Calculated properties

When a Σ = 3 (111) boundary in iridium with one P_Ir per 3× cell at the site of large free volume is calculated with r2SCAN (our DFT code, relaxing), the E_seg per defect is -0.306 eV, the grain boundary formation energy is -0.0884 J m⁻² and the grain boundary excess volume is 0.705 Å. We ran HSE06 with spin–orbit coupling on an atom of boron inserted among 3 Ti, 4 Ge and 1 Si neighbours in a void of the amorphous Ti0.50(Si,Ge)0.50 contact film on Si0.5Ge0.5 (sample no. 16, site no. 3) and found that its segregation energy E_seg from the bulk is -0.236 eV and its electron Schottky barrier shift ΔφBn is 0.0447 eV. We ran the mean of r2SCAN and BEEF-vdW on chemisorbed O on 1 ML of Ir on Pt-covered Pd(111) and found that its oxygen adsorption energy (θ = 1/4 ML) is -2.16 eV, its O–surface stretching frequency at 1/4 ML is 456 cm-1 and its ΔE_swap of the top two layers with O adsorbed is 0.25 eV/atom. When O2 on Re(0001) precovered with 3/4 ML O under -3% strain is calculated with r2SCAN (VASP), the dissociation barrier of O2 is 0.37 eV, the O2 dissociative adsorption energy E_ads is -6.33 eV and the work function of the surface without the incoming O2 is 6.36 eV.